Computed values

We ran DFT-r2SCAN on monoclinic Cu2Zr2GeSi in #11 and found that its mean energy for a set of vacant lattice sites is 1.90 eV.